formula & space group & system & theory & remark & result \\
\hline
gas-phase reaction GaMe3 + NH3 → GaMe2(NH2) + CH4 & - & - & PBE0-D3(BJ) & - & absolute value of the TS imaginary frequency 1495 cm-1; internuclear distance of the partially broken N-H bond in the activated complex 1.332 Å; internuclear distance of the partially broken Ga-C bond in the activated complex 2.266 Å; d(C-H) of the forming bond in the transition state 1.415 Å; d(Ga-N) of the forming bond in the transition state 1.996 Å \\
amorphous InGaZnO4 & - & O atom (bonded to 1 In, 1 Ga and 1 Zn at 1.92 to 2.10 Å), defect-free, quenched sample 8 & HSE06 on r2SCAN geometries & such values missed their lab check; a learned potential made the glass & C_Q (e²qQ/h) of ¹⁷O 4.15 MHz \\
Mo(CH3C(CH2)(CH3)N)((CH3)3CN)(N(CH3)2)2 adsorbed on Mo(321) & - & - & optB88-vdW//rev-vdW-DF2 & the same calculation in rev-vdW-DF2 missed its lab check; some starts fell apart, so it may be short-lived & formation energy ΔE$_{f}$ with respect to solid molybdenum and gaseous CH$_{4}$, NH$_{3}$ and H$_{2}$ 5.13 eV \\
gas-phase reaction SiCl3N(C(CH3)(NCH3))(CH3) → SiCl3NHCH3 + CH3NCCH2 & - & - & rev-vdW-DF2//PBE0-D3(BJ) & not checked against measurements & enthalpy change for the reaction at 298 K 151.0 kJ mol⁻¹ \\
sapphire (aluminium oxide) & - & silver-on-aluminum substitution & HSE06 hybrid DFT & - & upper limit of the stable charge-state range 2 e; lowest stable charge state -2 e \\
the reaction SiBr3I* → SiBr3* + I* on Si-terminated C54-TiSi2(111) & - & - & rev-vdW-DF2 & this method missed its lab check & transition-state energy relative to the adsorbed reactant 0.15 eV; E$_{TS}$ relative to the gas-phase reactant -0.39 eV \\
*CH$_{3}$I → *CH$_{3}$ + *I over Cu(111) & - & - & rev-vdW-DF2 & this method missed its lab check & transition-state energy relative to the adsorbed reactant 0.64 eV; E$_{TS}$ relative to the gas-phase reactant 0.06 eV \\
alpha-quartz silicon dioxide & - & oxygen divacancy, charge +1, spin 1/2, about C1 symmetry, nucleus: O with 2 Si at 1.61 to 1.64 Å, 3.35 Å from the atom with the most spin & HSE06 hybrid DFT & this charge is never the stable one & isotropic part of the ¹⁷O hyperfine tensor -23.8 MHz; ¹⁷O anisotropic hfi parameter (A∥ − a)/2 -4.48 MHz; eQV_zz/h at the ¹⁷O nucleus -5.10 MHz; η$_{Q}$ 0.32; spin density integrated over the atom's Voronoi cell 0.028 electrons; s-orbital spin population in the atom's PAW sphere 0.003 electrons \\
crystalline Mg(C$_{6}$H$_{13}$N)(C$_{5}$H$_{5}$)$_{2}$ (C$_{6}$H$_{13}$N SMILES: NC$_{1}$CCCCC$_{1}$) & - & molecular crystal, space group P21/c, 8 formula units per primitive cell & rev-vdW-DF2 & - & average length of the Mg–C bonds 2.404 Å; average length of the Mg–N bonds 2.122 Å; min. intermol. C-H dist. 2.36 Å; closest intermolecular H···H contact 2.06 Å; min. intermol. N-C dist. 3.34 Å; min. intermol. Mg-C dist. 3.79 Å \\
3C-carborundum & F$\bar{4}$3m, #216 & oxygen interstitial & r2SCAN meta-GGA & - & shortest O–C bond length, q = 0 1.40 Å \\
clean RuAl(110) surface & - & surface Ru atom (bonded to H, 6 Al and 4 Ru; level with the adsorbate-free surface's top heavy atom) beside reacted Si(OEt)4 (split into C6H15O3Si (on Al and Ru) and C2H5O (on Al and Ru)), coverage 1.00 per nm² & PBEsol ΔSCF on r2SCAN+rVV10 geometries & its lab check passed, but had no case like this; other products may be lower & Ru 3d5/2 BE shift from the substrate signal -0.20 eV \\
surface reaction CCHCHCHC_ads → CHCHCHC_ads + C$_{ads}$ over Ru(0001) & - & - & harmonic transition-state theory on optB88-vdW//rev-vdW-DF2 & the same calculation in rev-vdW-DF2 missed its lab check on barriers & log10 of the forward rate coefficient in s⁻¹ at 200 °C -4.0; log10 of the forward rate coefficient in s⁻¹ at 300 °C -1.0; log10 of the forward rate coefficient in s⁻¹ at 400 °C 1.1; log10 of the reverse rate constant in s⁻¹ at 300 °C, per site at unit coverages 1.7 \\